Within r2SCAN meta-GGA, an O atom (bonded to 2 In and 1 Ga; 3.11 Å from the defect) at interstitial H (charge -1; as a hydroxyl; nearest metals Ga at 2.4 Å, In at 2.5 Å, Zn at 2.5 Å, In at 2.8 Å and In at 2.8 Å) in InGaZnO<sub>4</sub> quenched into the amorphous state at 270 K ps⁻¹ (remark: not checked against measurements; a learned potential made the glass; metals trap two of the electrons, and in HSE06 such forms are almost never as stable as charge +1; includes a lasting rearrangement of the glass; without the cell's charged background, about 0.2 eV higher per unit of positive charge; with the core hole its sign may differ) is found to have an O 1s BE shift (initial state only) vs. mean O BE of the defect-free film of -0.20 eV and a change in the atom's initial-state O 1s binding energy on introducing the defect of -0.02 eV.